Calculations on Ti4SiC2As (space group P-6m2) with r²SCAN yield a density of states within about 0.2 eV of the Fermi level of 0.398 states/eV per atom.

Calculations on the (100) face of mercury zinc selenide (HgZnSe2) (space group Pna2_1) (slab thickness = 3.6 Å) with r²SCAN yield a theoretical band gap of 1.74 eV.

Calculations on neutral interstitial N in SrMgAlSn2 intermetallic (space group I-4m2) (45-atom simulation cell, with respect to the elemental phases) with r²SCAN yield a formation energy of -0.26 eV.

Calculations on a neutral Pt vacancy (site 2 of 4) in calcium platinum gallium silicide (Ca2Pt7GaSi3) (space group I-4m2) (26-atom supercell) with r²SCAN yield a mean outward shift of the defect site's first shell of neighbours of 0.040 Å and a largest shift of a host atom of 0.064 Å.

Calculations on Te substituting for Sb in Ca2Au2PSb (space group P3m1) (1 of 9 replaced) with SOGGA11 (remark: doubtful) yield a density of states within about 0.4 eV of the Fermi level of 0.268 states/eV per atom.

Calculations on a (11-20)-cut slab of Ba2AuCu intermetallic (thickness: approx. 9 Å) with N12-SX yield a theoretical band gap of 0.00 eV.

Calculations on In substituting for Sn in YZnSn (space group P63/mmc) (1 in 12) with r²SCAN+SOC (remark: doubtful: it includes the strain energy of another functional's geometry) yield a substitution energy of 0.34 eV.

With HSE, we obtain for the (11-20) face of CaPdCuZn intermetallic (space group R3m) (slab thickness = 6.4 Å) a theoretical band gap of 0.00 eV.

With HSE, we obtain for the (110) face of ScCoCuIn intermetallic (space group F-43m) (slab thickness = 8.8 Å) a theoretical band gap of 0.00 eV.

Calculations on lanthanum zinc nickel germanide (LaZnNiGe2) (space group I-4m2) with PET-OMat-S (machine-learned potential) yield a bulk modulus of 92 GPa.

With DD-PBE0, we obtain for F substituting for O (next to 1 Hf and 2 Zr) in hafnium zirconium titanium oxide (HfZr2TiO8) (space group C2/m) (1 of 24 replaced) a theoretical widest gap near the Fermi level of 2.703 eV, a theoretical gap between filled and empty levels of 1.722 eV, a net spin moment of the cell of 1 μB and a largest spin moment on one atom of 0.757 μB.

Calculations on the (100) face of palladium gold telluride (Pd8Au2Te) (space group C2/m) (slab thickness = 13.7 Å) with BLYP yield a theoretical band gap of 0.00 eV.